First-principles data

formula	symmetry	system	functional	remark	result
tetragonal CuAl₂ (copper dialuminide)	I4/mcm, No. 140	Hᵢ, H at its preferred site, with 2 Al in its coordination shell	r²SCAN	-	QTAIM atomic charge q(H) -0.90 e; volume of the H atom's Bader basin 7.6 Å3
bare TiN(100)	-	Ga atom (bonded to 3 C, and to N of the surface) of intact adsorbed GaMe3, coverage 0.86 per nm²	r2SCAN ΔSCF on r2SCAN+rVV10 geometries	not checked against measurements; the hole is probably overscreened in this small cell	core-level Ga 2p3/2 binding-energy shift (relative to Ga bonded to 3 C in gaseous GaMe3, after adding the adsorbate-free surface's work function) -2.98 eV; final-state (screening) part of the Ga 2p3/2 shift (relative to Ga bonded to 3 C in gaseous GaMe3, after adding the adsorbate-free surface's work function) -2.31 eV
amorphous In-Ga-Zn oxide (In:Ga:Zn = 1:3:2)	-	Ga atom (bonded to 5 O; 3.82 Å from the defect) at an O vacancy holding two H (charge +2; as one H on metal and a hydroxyl; the missing O was bonded to 2 Ga and 1 Zn; nearest metals Ga at 1.9 Å, Ga at 2.0 Å, Zn at 2.9 Å, Ga at 3.3 Å and Ga at 3.3 Å)	r²SCAN	such values missed their lab check; a learned potential made the glass	gallium-71 quadrupolar coupling C_Q 25.0 MHz; quadrupole asymmetry parameter η 0.35
S at the Rh(111)/TaN(0001) coincidence interface with Ta-terminated WC-type TaN	-	most compressed Rh site, solute density 1/1.00 nm⁻², coincidence cell 16:13, twist 13.9°, ε(TaN) = 1.5%, 1.5%	r²SCAN	not checked against measurements; an idealized interface, with no sites tried inside the TaN	solute segregation energy, referenced to a substitutional site in bulk Rh (negative values favour segregation) -0.36 eV
gas-phase ion-pair formation e⁻ + IrCp(SMe2) → Ir(SMe2)⁺ + Cp⁻ + e⁻	-	-	r2SCAN-D4//ωB97X-D3(BJ)	not checked against measurements; a ground state's spin is unsure	thermochemical threshold at 0 K 8.67 eV
Cl-Ge(111) surface with each top Ge atom singly terminated	-	etch step (*Ge)3GeCl + H2O(g) → (*Ge)2GeCl(OH) + *GeH (H2O breaking the Ge-Ge back bond), 1.25 nm² surface cell	rev-vdW-DF2//r2SCAN+rVV10	not checked against measurements	energy of adsorption before reaction (negative = favourable) -0.12 eV; E(product) − E(separated reactants) 1.04 eV
gas-phase dissociation InH(NEt2)⁻ → In(NEt2) + H⁻	-	-	ωB97M-V//ωB97X-D3(BJ)	not checked against measurements	dissociation energy D_0 1.96 eV
double Sc-for-Ga substitution, as a pair, at the (10-10)-plane 180° domain wall in wurtzite GaN	-	IDB* zigzag wall, q = 0, defect sites (0.333, 0.667, 0) and (-0.667, -0.333, 0) in the paraelectric reference cell, 99 Å² of wall per defect, wall kept planar as it moves	LDA on r2SCAN+rVV10 geometries	not checked against measurements	overall migration barrier of the domain wall past the defect in the easier direction 3.591 eV; largest overall uphill energy for the domain wall to get past the defect, harder of the two directions 3.591 eV; pristine-wall migration barrier for the same area of wall 3.459 eV
freestanding (100)-oriented Hf₀.₅Zr₀.₅O₂ thin film 3 cation layers thick, cut from the ferroelectric orthorhombic Pca2_1 phase	-	polar c axis, alternating Hf/Zr layers, bare surfaces named for the polarization before relaxation	HSE06 on r2SCAN+rVV10 geometries	not checked against measurements; the film left that phase as it relaxed, and what it became depends on the search; the k-mesh can miss a band edge	ionization energy I at the face with positive polarization charge 8.30 eV; IE of the P⁻ face 8.30 eV; P+ surface electron affinity 3.05 eV; depth of the conduction band minimum below the vacuum level of the negative polar face 3.04 eV; calculated E_gap (counting any surface states) 5.3 eV
an isolated pair of neutral Zn and Hf atoms	-	lowest electronic state found, relative to the separate atoms	scalar-relativistic PBE0	not checked against measurements; lacks spin-orbit coupling, which matters here	interaction potential at an internuclear distance of 1.6 Å 12.51 eV; interaction potential at an internuclear distance of 1.8 Å 5.865 eV; interaction potential at an internuclear distance of 2 Å 2.492 eV; interaction potential at an internuclear distance of 2.2 Å 0.812 eV; interaction potential at an internuclear distance of 2.4 Å 0.041 eV; interaction potential at an internuclear distance of 2.6 Å -0.263 eV
3C-SiC	F-43m	Ge on C's site, neutral, 1e20 defects/cm³	HSE06 (partly with r2SCAN force constants) + T-matrix and Boltzmann transport	the same calculation in r2SCAN missed its lab check; may not be converged in the phonon mesh	k_L (T = 300 K, boundary scattering length 20 nm) 29.8 W m⁻¹ K⁻¹; k_L (T = 300 K, boundary scattering length 100 nm) 63.9 W m⁻¹ K⁻¹; k_L (T = 300 K, boundary scattering length 1000 nm) 106 W m⁻¹ K⁻¹
surface reaction cyclo[BBB](ads) → BBB(ads) on Ru(10-15)	-	-	harmonic transition-state theory on rev-vdW-DF2	this method missed its lab check on barriers	log10 of the forward rate constant in s⁻¹ at 200 °C 10.8; log10 of the forward rate constant in s⁻¹ at 300 °C 11.2; log10 of the forward rate constant in s⁻¹ at 400 °C 11.6; base-10 logarithm of the reverse reaction rate constant in s⁻¹ at 300 °C 5.5
Br in place of one Si atom 2.5 Å below the Si-terminated tetragonal MoSi2(112) surface	-	-	rev-vdW-DF2	this method missed its lab check on pure metals	E_f(Br_Si) vs. HBr(g) − 0.5 H₂(g) and solid Si 3.33 eV; E_seg (vs. equivalent site 4.4 Å deep, negative when this site is preferred) -0.16 eV
NiSi (221) twin boundary (MnP type)	-	-	r2SCAN + Landauer transport	this method missed its lab check on pure metals' clean boundaries; a lower structure may exist	area-specific resistance 1.70 fΩ m²; 1 − T̄ (T̄ = mean electron transmission probability) 51.0 %; Landauer conductance per unit area 0.3000 ×10¹⁵ S/m²
a-Al₂O₃ (7.2 OH/nm²)	-	reaction O-H* + Mo(NtBu)2(NMe2)2 → O-Mo(NtBu)2(NMe2)* + HNMe2 (Mo(NtBu)2(NMe2)2 = bis(tert-butylimido)bis(dimethylamido)molybdenum) at a full inhibitor layer of acetylacetone (enol) (bound by Hacac + OH* → C5H7O2* + H2O; 3.6 per nm²), less one molecule per cell,, 1.11 nm² supercell	HSE06-D3(BJ)//r2SCAN+rVV10	not checked against measurements; a lower path may exist; crowded by its periodic images; one patch of a glass that a learned potential made; the slab has a lower form	activation barrier from the adsorbed state 2.14 eV
Si(111), with one H on each top Si atom	-	etch step H2O2(g) → H2O (near the surface, with no covalent bond to it) + O (on a further Si and a further H), with the surface's Si-H parted (the first reaction of H2O2 near the Si-H end group's bond of (*Si)3SiH), 1.15 nm² cell	transition-state theory on RPBE//r2SCAN+rVV10	r2SCAN+rVV10 missed its lab check on barriers; another bond may react more easily	log10 of the rate per vacant site in s⁻¹ for barrier crossing from the gas phase, 1 Torr and 25 °C -10.9; log10 of the rate per vacant site in s⁻¹ for barrier crossing from the gas phase, 1 Torr and 250 °C -4.8; log10 of the rate per vacant site in s⁻¹ for barrier crossing from the gas phase, 1 Torr and 600 °C -1.4
freestanding (001)-oriented HfO₂ thin film 6 cation layers thick, cut from the ferroelectric orthorhombic Pca2_1 phase	-	polar axis ∥ c, NH₃ coverage of 2 per 26 Å² cell on each face, face signs from as-cut P	PBEsol on r2SCAN+rVV10 geometries	not checked against measurements; the film left that phase as it relaxed, and what it became depends on the search; sensitive to the arrangement of H	E_vac(P+ face) − E_vac(P− face) 0.01 eV
amorphous form of Ga₂O₃	-	Ga atom (bonded to 4 O at 1.81 to 1.90 Å), quenched sample no. 3, free of defects	r2SCAN with semicore states	such values missed their lab check; a learned potential made the glass	gallium-71 quadrupolar coupling C_Q -23.2 MHz
an extra K atom in amorphous Y2O3	-	charge +1, Fermi level at mid-gap, mean over cells' lowest sites	PBEsol on r2SCAN geometries	not checked against measurements; a learned potential made the glass; the glass settled further in some cells	solution energy referenced to bulk K -0.86 eV; solution energy relative to a free K atom -1.79 eV
the gas-phase dissociative ionization e⁻ + tmeda → (CH3)2NCH2CH2N(CH2)CH3⁺ + H + 2 e⁻	-	parent molecule: tetramethylethylenediamine	PBE0-D3(BJ)//ωB97X-D3(BJ)	-	thermochemical threshold at 0 K 8.89 eV
a-InGaZnO (In:Ga:Zn = 3:1:1)	-	In atom (bonded to 5 O; to 6 O without the defect; 2.63 Å from the defect) at interstitial H (charge +1; as a hydroxyl; nearest metals Ga at 2.6 Å, In at 2.6 Å, In at 2.6 Å, In at 3.0 Å and Zn at 3.2 Å)	LAK on r2SCAN geometries	such values missed their lab check, which had only other elements; a learned potential made the glass	¹¹⁵In C_Q -268 MHz
rearranged OH-bearing amorphous Ta₂O₅ surface at an adsorbed HF coverage of 6.3 nm⁻²	-	1.27 nm² surface cell	r2SCAN+rVV10	a rebuilt layer, which a real surface needn't reach; one patch of a glass that a learned potential made	vacuum potential energy step change from the unmodified surface, relative to the deep-slab potential 1.12 eV
vapor-phase ligand metathesis of GeCl₄ with Al(CH₃)₃ giving GeCl₃CH₃ and Al(CH₃)₂Cl	-	-	PW6B95-D3(BJ)//ωB97X-D3(BJ)	not checked against measurements	heat of reaction ΔH at 298 K -122.5 kJ mol⁻¹
OH adsorbed on the Rh(111) surface with 1.9 preadsorbed acetylacetonate ligands per nm²	-	1.57 nm² cell, acac: acetylacetonate	rev-vdW-DF2	-	q_ads (Bader) -0.41 e; ΔΦ_ads 0.01 eV; harmonic ν_max of the adsorbate 3388 1/cm
hexagonal TaB₂ (tantalum diboride)	P6/mmm, No. 191	V_{Ta}⁰	RPBE on r2SCAN geometries	not checked against measurements	formation energy with μ_Ta = E_bulk(Ta) 0.18 eV
the gas-phase reaction VCl → V + Cl	-	-	PBE0-D3(BJ)	-	V-L bond length in the reactant (L = leaving ligand, bound through Cl) 2.205 Å; total Wiberg-Mayer bond order to the leaving ligand 0.83; relaxed force constant of the dissociating bond 194 N/m; net charge on the dissociating ligand in the undissociated reactant from Bader analysis -0.69 e; vertical electronic dissociation energy (unrelaxed fragments) 461 kJ mol⁻¹
Σ3 CSL asymmetric tilt boundary in bcc W (GB planes (11-1) and (-1-15), rotation axis [1-10])	-	-	LAK + Landauer transport	the same calculation in r2SCAN missed its lab check	area-specific resistance 1.46 fΩ m²; electron reflection coefficient R (mean), (11-1) side incidence 51.3 %; electron reflection coefficient R (mean), (-1-15) side incidence 53.4 %; Landauer conductance per unit area 0.3578 ×10¹⁵ S/m²
bixbyite indium oxide	Ia-3, No. 206	V_{In}, charge -2, spin 1/2, on the In site with 6 O at a mean 2.19 Å, about C1 symmetry, nucleus: In with 6 O at 2.15 to 2.20 Å, 2.2 Å from the atom with the most spin	HSE	this charge is never the stable one	C_Q(¹¹⁵In) 171 MHz; η 0.11; Voronoi spin population of the atom -0.006 electrons; s-orbital spin population in the atom's PAW sphere -0.006 electrons; integrated p spin density inside the atomic PAW sphere -0.006 electrons; d-orbital spin population in the atom's PAW sphere 0.003 electrons
complex of a regular Si–Si bond and added F close to the Si(001)–SiO₂ interface (structural model 3)	-	distance from interface 1 into the Si: 1.6 Å	r²SCAN	one site in one model; the passivant doesn't stay bonded at the defect; the defect moves or rebonds away from this site; not checked against measurements	fluorine binding energy (positive when bound, relative to the free atom) for a charge-conserving reaction at q = +1 5.71 eV; fluorine binding energy (positive when bound, relative to the free atom) for a charge-conserving reaction at q = 0 4.57 eV; fluorine binding energy referenced to the free atom for a Fermi level at the silicon valence band edge (positive when bound) 4.57 eV; binding energy relative to an isolated F atom with the Fermi level at Si midgap (positive = bound) 4.57 eV; binding energy E_b with respect to a free F atom (E_F at the Si CBM, E_b > 0 if bound) 4.57 eV
the fourth transition state in the aqueous cleavage of the Si-O bond of SiF3-OSi(OH)3 (a cluster model of SiO2) by water	-	3 further explicit waters, in pure water, associative path; at this point: Si-O breaks	ωB97M-V/SMD//B3LYP-D4	-	Si-O Wiberg bond order (bond to the leaving group) 0.23; IAO charge on the central Si atom 2.06 e; IAO partial charge of the leaving oxygen atom -0.88 e
the gas-phase ion-pair formation e⁻ + SiMe(CF3) → SiMe⁺ + CF3⁻ + e⁻	-	-	r2SCAN-D4//ωB97X-D3(BJ)	not checked against measurements	thermochemical threshold at 0 K 8.55 eV
GaN (gallium nitride)	-	(Fᵢ + Li_{Ga}) complex, energetically preferred configuration in each charge state	r²SCAN	not checked against measurements	charge-state -2 relaxation volume, Fermi level pinned to the valence band edge 10.1 Å3; relaxation volume in charge state -2 with the Fermi level at the conduction band minimum -1.3 Å3; slope of defect formation energy vs. (001) biaxial tensile strain, charge state -2, Fermi level at VBM -93 meV/%; dE_f/dε for uniaxial stress ∥ [100] (ε > 0 in tension, q = -2, E_F = E_VBM, min. over orientations) -45 meV/%; maximum strain derivative of the defect formation energy over orientations, uniaxial tension along [100], charge state -2, Fermi level at the VBM -25 meV/%